Computed values

Compound  System  Theory  Remark  Result
the reaction Al(CH3)2Cl* → Al(CH3)2* + Cl* on Al/Sc-terminated Al3Sc(111) precovered with 4.3 N(CH3)2 per nm²  1.16 nm² cell  harmonic transition-state theory on rev-vdW-DF2  this method missed its lab check on clean surfaces' barriers; the barrier may be far too high, as the path may not begin at the reactant's lowest pose; the surface itself rearranges; the layer rearranges into a higher form than its reference, and a lower one may exist; a lower path, on which other bonds change too, may exist; any barrier to entering the layer is left out; may be too fast, as any rise to the separated fragments isn't counted  log10 of the probability of reaction per impinging gas molecule at 300 °C, provided the layer does not block it -7.9
the reaction Zn(C2H5)2* → Zn(C2H5)* + C2H5* on Mo(110) precovered with 10.7 F per nm²  1.12 nm² cell  harmonic transition-state theory on RPBE//rev-vdW-DF2  the layer has a lower arrangement that the search missed; the layer rearranges into a higher form than its reference, and a lower one may exist; any barrier to entering the layer is left out; no saddle, as the path falls straight to the products; may be too fast, as any rise to the separated fragments isn't counted  log10 of the probability of reaction per impinging gas molecule at 300 °C, provided the layer does not block it -8.4
reaction Rh(acac)(cod)* → Rh(cyclo[CH2CH2CHCHCH2CHCHCH])(acac)* + H* on Rh(211) precovered with 7.9 NH per nm²  1.78 nm² cell, acac: acetylacetonate, cod: 1,5-cyclooctadiene  harmonic transition-state theory on r2SCAN+rVV10//rev-vdW-DF2  the same calculation in rev-vdW-DF2 missed its lab check on clean surfaces' barriers; the surface itself rearranges; any barrier to entering the layer is left out; the slab's lower magnetic state isn't used; may be too fast, as any rise to the separated fragments isn't counted  log10 of the probability of reaction per impinging gas molecule at 300 °C, provided the layer does not block it -2.6
splitting of surface-bound SiH₄ into adsorbed SiH₃ and one hydrogen adatom on the silicon-terminated (112) face of tetragonal MoSi₂ precovered with 8.1 chlorine atoms per square nanometer  slab cell with a surface area of 1.24 nm²  harmonic transition-state theory on rev-vdW-DF2  this method missed its lab check on clean surfaces' barriers; the layer has a lower arrangement that the search missed; the surface itself rearranges; the layer rearranges into a higher form than its reference, and a lower one may exist; may include a further rebuilding of the surface; a lower path, on which other bonds change too, may exist  log10 of the probability of reaction per impinging gas molecule at 300 °C, provided the layer does not block it -12.1
the reaction N2H4* → NH2NH* + H* on Ru(10-15) precovered with 1.2 dmbd per nm²  1.69 nm² cell, dmbd: 2,3-dimethylbutadiene  harmonic transition-state theory on optB88-vdW//rev-vdW-DF2  the same calculation in rev-vdW-DF2 missed its lab check on clean surfaces' barriers; any barrier to entering the layer is left out  log10 of the probability of reaction per impinging gas molecule at 300 °C, provided the layer does not block it 0.0
MoOCl₄* dissociation into MoOCl₃* and Cl* on Si-terminated Mo₃Si(110) with 17.7 preadsorbed Mo atoms per nm²  slab cell with a surface area of 1.35 nm²  harmonic transition-state theory on r2SCAN+rVV10//rev-vdW-DF2  the same calculation in rev-vdW-DF2 missed its lab check on clean surfaces' barriers; may be too fast, as any rise to the separated fragments isn't counted  log10 of the probability of reaction per surface impingement from the gas at 300 °C 0.0
the reaction RhCl3* → RhCl2* + Cl* on Al/Rh-terminated RhAl(110) precovered with 11.9 H per nm²  1.01 nm² cell  harmonic transition-state theory on optB88-vdW//rev-vdW-DF2  the same calculation in rev-vdW-DF2 missed its lab check on clean surfaces' barriers; any barrier to entering the layer is left out; may be too fast, as any rise to the separated fragments isn't counted  log10 of the probability of reaction per impinging gas molecule at 300 °C, provided the layer does not block it 0.0
the reaction SiH3CH3* → SiH2CH3* + H* on Si-terminated tetragonal WSi2(112) precovered with 14.5 Si per nm²  1.24 nm² cell  harmonic transition-state theory on RPBE//rev-vdW-DF2  the surface itself rearranges; the layer rearranges into a lower form than its reference; the search may have missed a lower arrangement of the layer  log10 of the probability of reaction per surface impingement from the gas at 300 °C -7.5
RuCl₂(CO)₃* → RuCl(CO)₃* + Cl* on a RuSi(110) slab (CsCl type, Ru/Si-terminated) with a preadsorbed I coverage of 4.1 nm⁻²  slab cell with a surface area of 0.97 nm²  harmonic transition-state theory on rev-vdW-DF2  this method missed its lab check on clean surfaces' barriers; any barrier to entering the layer is left out; may be too fast, as any rise to the separated fragments isn't counted  log10 of the probability of reaction per impinging gas molecule at 300 °C, provided the layer does not block it 0.0
Ni(iPr-amd)2* → Ni(CH₃CH(CH₂)NC(CH₃)NCH(CH₃)CH₃)(iPr-amd)* + H* on Al/Ni-terminated NiAl(110) with 1.8 CH₃CH(CH₂)CH₃ per nm² preadsorbed  1.64 nm² cell, iPr-amd: N,N'-diisopropylacetamidinate  harmonic transition-state theory on RPBE//rev-vdW-DF2  any barrier to entering the layer is left out; may be too fast, as any rise to the separated fragments isn't counted  log10 of the probability of reaction per impinging gas molecule at 300 °C, provided the layer does not block it -41.7
the reaction SiH2Cl2* → SiHCl2* + H* on Co/Si-terminated CoSi(100) precovered with 3.2 Me-amd per nm²  1.56 nm² cell, Me-amd: N,N'-dimethylacetamidinate  harmonic transition-state theory on r2SCAN+rVV10//rev-vdW-DF2  the same calculation in rev-vdW-DF2 missed its lab check on clean surfaces' barriers; the layer has a lower arrangement that the search missed; any barrier to entering the layer is left out; only an estimate, as no saddle converged; the slab's lower magnetic state isn't used  log10 of the probability of reaction per impinging gas molecule at 300 °C, provided the layer does not block it 0.0
dissociation of RuH₂(PF₃)₄* into RuH₂(PF₃)₃* and PF₃* on the Al-terminated RuAl(100) slab precovered by C₂H₅ at 4.3 per nm²  slab cell with a surface area of 1.61 nm²  harmonic transition-state theory on RPBE//rev-vdW-DF2  the barrier may be too high, as the path starts above the reactants' lowest state; may be too fast, as any rise to the separated fragments isn't counted  log10 of the probability of reaction per impinging gas molecule at 300 °C, provided the layer does not block it -39.8
CH₃CH₂I* → CH₂CH₂I* + H* on Ir(111) already carrying 7.8 × 10¹⁴ CO/cm²  slab cell with a surface area of 1.03 nm²  harmonic transition-state theory on optB88-vdW//rev-vdW-DF2  the same calculation in rev-vdW-DF2 missed its lab check on clean surfaces' barriers; the barrier may be too high, as the path starts above the reactants' lowest state; the layer rearranges into a higher form than its reference, and a lower one may exist  log10 of the probability of reaction per impinging gas molecule at 300 °C, provided the layer does not block it -12.9
TiI₃–I bond-breaking step TiI₄* → TiI₃* + I* on Al-terminated Al₃Ti(110) with 3.6 CH₃CH(CH₂)CH₃ nm⁻² preadsorbed  slab cell with a surface area of 1.4 nm²  harmonic transition-state theory on optB88-vdW//rev-vdW-DF2  the same calculation in rev-vdW-DF2 missed its lab check on clean surfaces' barriers; any barrier to entering the layer is left out; may be too fast, as any rise to the separated fragments isn't counted  log10 of the probability of reaction per impinging gas molecule at 300 °C, provided the layer does not block it -4.2
reaction Pt(CH2CHCH2)2* → Pt(CH2CHCH2)* + CH2CHCH2* on Si-terminated PtSi(011) (axes b < a < c) precovered with 5.7 Cl per nm²  slab cell with a surface area of 1.58 nm²  harmonic transition-state theory on RPBE//rev-vdW-DF2  the saddle is mainly another motion than the bond's breaking; may be too fast, as any rise to the separated fragments isn't counted  log10 of the probability of reaction per impinging gas molecule at 300 °C, provided the layer does not block it -26.7
Co(CH₂CHCH₂)(CO)₃* → Co(CH₂CHCH₂)(CO)₂* + CO* on I-precovered, Si-terminated CoSi₂(111) (6.1 I/nm²)  slab cell with a surface area of 1.49 nm²  harmonic transition-state theory on RPBE//rev-vdW-DF2  the barrier may be far too high, as the path may not begin at the reactant's lowest pose; the layer rearranges into a higher form than its reference, and a lower one may exist; the search may have missed a lower arrangement of the layer; no saddle was found on the path; may be too fast, as any rise to the separated fragments isn't counted  log10 of the probability of reaction per impinging gas molecule at 300 °C, provided the layer does not block it -23.5
the reaction SiCl4* → SiCl3* + Cl* on Si-terminated NbSi2(10-12) precovered with 6.5 Br per nm²  1.53 nm² cell  harmonic transition-state theory on RPBE//rev-vdW-DF2  the surface itself rearranges; the layer rearranges into a higher form than its reference, and a lower one may exist; DFT didn't follow the whole path; may be too fast, as any rise to the separated fragments isn't counted  log10 of the probability of reaction per impinging gas molecule at 300 °C, provided the layer does not block it -39.0
Ta(CH₃)₃Cl₂* dissociation into Ta(CH₂)(CH₃)₂Cl₂* and H* on Si-terminated TaSi₂(101̄2) with 6.5 preadsorbed I atoms per nm²  slab cell with a surface area of 1.53 nm²  harmonic transition-state theory on optB88-vdW//rev-vdW-DF2  the same calculation in rev-vdW-DF2 missed its lab check on clean surfaces' barriers; the surface itself rearranges; the layer rearranges into a higher form than its reference, and a lower one may exist; the search may have missed a lower arrangement of the layer; may be too fast, as any rise to the separated fragments isn't counted  log10 of the probability of reaction per impinging gas molecule at 300 °C, provided the layer does not block it -21.5
I abstraction from adsorbed SiI₃OCH(CH₂N(CH₃)₂)(CH₃), giving SiI₂OCH(CH₂N(CH₃)₂)(CH₃)* and I*, on Ni/Si-terminated NiSi(010) (axes b < a < c)  -  harmonic transition-state theory on optB88-vdW//rev-vdW-DF2  the same calculation in rev-vdW-DF2 missed its lab check on barriers; it probably has a faster way to split  log10 of the probability of reaction per surface impingement from the gas at 300 °C 0.0
reaction RhCl₃* → RhCl₂* + Cl* on Si-terminated MnP-type RhSi(011) (axes b < a < c) precovered with 8.2 I per nm²  slab cell with a surface area of 1.58 nm²  harmonic transition-state theory on RPBE//rev-vdW-DF2  the saddle has no imaginary mode on a rigid slab; may be too fast, as any rise to the separated fragments isn't counted  log10 of the probability of reaction per impinging gas molecule at 300 °C, provided the layer does not block it -10.1
reaction Cu(hfac)2* → Cu(hfac)* + hfac* on Al-terminated θ-CuAl2(001) precovered with 1.6 CH3CH(CH2)CH3 per nm²  1.83 nm² cell, hfac: hexafluoroacetylacetonate  harmonic transition-state theory on optB88-vdW//rev-vdW-DF2  the same calculation in rev-vdW-DF2 missed its lab check on clean surfaces' barriers; the layer has a lower arrangement that the search missed; the saddle has no imaginary mode on a rigid slab; the surface itself rearranges; may be too fast, as any rise to the separated fragments isn't counted  log10 of the probability of reaction per impinging gas molecule at 300 °C, provided the layer does not block it 0.0
reaction HCl* → Cl* + H* on Al-terminated Al₃Ta(110) precovered with 8.6 Cl per nm²  slab cell with a surface area of 1.4 nm²  harmonic transition-state theory on rev-vdW-DF2  this method missed its lab check on clean surfaces' barriers; the layer has a lower arrangement that the search missed; the surface itself rearranges; may include a further rebuilding of the surface  log10 of the probability of reaction per impinging gas molecule at 300 °C, provided the layer does not block it -6.0
the reaction AlH2(iPr-amd)* → AlH2* + iPr-amd* on Al/Co-terminated CoAl(110)  iPr-amd: N,N'-diisopropylacetamidinate  harmonic transition-state theory on rev-vdW-DF2  this method missed its lab check on barriers; only an estimate, as no saddle converged; further bonds break past the saddle  log10 of the probability of reaction per surface impingement from the gas at 300 °C -0.4